{"compound": "SbSrZn", "space_group": "C2/m", "method": "r2SCAN+rVV10", "average Bader volume per Sr atom [Å³]": 21.0, "average Bader volume per Zn atom [Å³]": 21.2, "average Bader volume per Sb atom [Å³]": 45.1}